Task: estimate the DFT-r2SCAN result for PtHf2SSe5 (P3m1) (remark: doubtful: it includes the strain energy of another functional's geometry).
Answer: E_form -1.23 eV/atom